First-principles data

Q: What does LAK on r²SCAN geometries give for an In atom (bonded to 5 O; to 6 O without the defect; 2.78 Å from the defect) at an O vacancy (charge 0; the missing O was bonded to 3 In and 1 Zn; nearest metals In at 1.5 Å, In at 2.0 Å, Zn at 2.8 Å, In at 2.8 Å and In at 3.3 Å) in underdense amorphous InGaZnO₄ of density 5.24 g/cm³ (remark: such values missed their lab check, which had only other elements; a learned potential made the glass)?
A: The quadrupole coupling C_Q of ¹¹⁵In is 277 MHz.